We ran HSE06 on a vacancy of O next to a vacancy of O in ZrSiO4 (space group I41/amd) (charge +1, spin 1/2, about C2v symmetry, nucleus: Si with 2 O at 1.65 Å, with the most spin) (remark: the isotropic part lacks core polarization) and found that its isotropic HFCC of ²⁹Si is 66.3 MHz and its ²⁹Si dipolar hyperfine coupling T (A∥ = a_iso + 2T) is -33.3 MHz.
When Zn on Al's site near the interface of amorphous Al2O3 on amorphous InGaZnO4 (5.0 Å into the amorphous Al2O3 from interface 1, at a site bonded to 5 O) is calculated with HISS (remark: one site in one model; not converged with the cell's size; the same calculation in HSE06 missed its lab check), the effective electron correlation energy, U_eff, of the defect in charge state 0 is 1.65 eV.
When interstitial O near the interface of monoclinic HfO2(001) on amorphous SiO2 (6.3 Å into the monoclinic HfO2 from interface 1, bonded to 3 Hf + 1 O at charge +2, bonded to 3 Hf at charge -2) is calculated with HSE06 (remark: one site in one model; the defect moves or rebonds away from this site; its depth differs with its charge; this method missed its lab check), the CTL (0/-2) relative to the m-HfO₂ VBM is 2.28 eV, the (0/-2) charge transition level below the CBM of monoclinic HfO₂ is 3.40 eV, the 0/-2 CTL referenced to the VBM of amorphous SiO₂ is 2.84 eV and the Ec − E(0/-2), amorphous SiO₂ is 4.63 eV.
When the wet-etch step in which aqueous F⁻ with NH₄⁺ cleaves the Si-Si bond of SiHF₂-SiH₃ (cluster model of Si) (explicit solvation by 3 extra waters, 1 molar etchant in preassociated form, associative channel) is calculated with ωB97M-V/C-PCM//B3LYP-D4 (remark: this method missed its lab check; in ωB97M-V/SMD it lies below a neighboring minimum, so is no barrier from that side), the Gibbs free energy of TS3 (2 H transfers) relative to the separated reactants at 25 °C is 32.5 kJ mol⁻¹.
We ran HSE06 on r²SCAN geometries on an O atom (bonded to 1 Ga and 2 Zn; 2.82 Å from the defect) at an O vacancy (charge 0; the missing O was bonded to 1 Ga and 2 Zn; nearest metals Zn at 1.6 Å, Zn at 1.6 Å, Ga at 1.6 Å, Zn at 3.3 Å and Zn at 3.4 Å) in amorphous Ga-Zn oxide (Ga:Zn = 1:2) (remark: such values missed their lab check; a learned potential made the glass) and found that its nuclear quadrupole coupling constant C_Q of ¹⁷O is 4.77 MHz.
When Zr-site Ta (Ta_Zr) in baddeleyite (zirconium dioxide) (μ_tot(q = +1) = 0 μB, μ_tot(q = 0) = 1 μB) is calculated with r²SCAN (remark: such energies were too low in their lab check), the vertical absorption energy for exciting an electron from the defect at charge 0 to the conduction band is 0.95 eV.
When C on Si's site near the interface of SiO2 on 4H-SiC(11-20) (0.9 Å into the 4H-SiC from interface 1) is calculated with HSE06 (remark: one site in one model; this method missed its lab check), the ε(0/-1) − E_VBM, 4H-SiC is 3.10 eV.
When the gas-phase dissociative electron attachment e⁻ + MnCp(CO)2(OH2) → Mn(CO)2(OH2)⁻ (as loosely held pieces) + Cp is calculated with r²SCAN-D4//ωB97X-D3(BJ) (remark: not checked against measurements; the double hybrid and the other functionals disagree; a ground state's spin is unsure), the 0 K thermochemical limit for the reaction is 3.20 eV.